Simulation summary

Crystal & System & Theory & Remark & Δφ$_{Bn}$, doped minus clean interface [eV] \\
\hline
C_Ge at the NiGe(212)/Ge(001) interface & 1.55×10¹⁴ cm⁻² & HSE06 hybrid DFT & another sort of site lies lower; a coarse k-mesh; this method puts another site lower; a lone dopant may differ; an idealized interface; the same calculation in r2SCAN failed its lab check & 0.01 \\